Calculated properties

Task: estimate the PBEsol result for NbMo (#65) (remark: without LO-TO splitting).
Answer: maximum zone-center phonon frequency (no LO-TO splitting) 253 cm⁻¹

Q: What does r2SCAN give for YPtPdIn (#216) (remark: without LO-TO splitting)?
A: The maximum zone-center phonon frequency (no LO-TO splitting) is 176 cm⁻¹.

Q: What does PBEsol give for hcp gold (remark: without LO-TO splitting)?
A: The maximum zone-center phonon frequency (no LO-TO splitting) is 145 cm⁻¹.

Task: estimate the HSE06 result for Na3Sr3AsSb2 (P-62m) (at 1.5 GPa) (remark: without LO-TO splitting).
Answer: maximum zone-center phonon frequency (no LO-TO splitting) 213 cm⁻¹

Q: What does PET-OMAD-S (machine-learned potential) give for PbGeSi2O8 (Immm) (remark: without LO-TO splitting)?
A: The maximum zone-center phonon frequency (no LO-TO splitting) is 850 cm⁻¹.

Q: What does PET-OMAD-S (machine-learned potential) give for TiAu2Ga (Fm-3m) (remark: without LO-TO splitting)?
A: The maximum zone-center phonon frequency (no LO-TO splitting) is 166 cm⁻¹.

Q: What does MACE-MPA-0 (machine-learned potential) give for TaMo4N5 (#38) (remark: without LO-TO splitting)?
A: The maximum zone-center phonon frequency (no LO-TO splitting) is 612 cm⁻¹.

Q: What does PET-OMat-S (machine-learned potential) give for ScMoCr4 (#216) (remark: without LO-TO splitting)?
A: The maximum zone-center phonon frequency (no LO-TO splitting) is 386 cm⁻¹.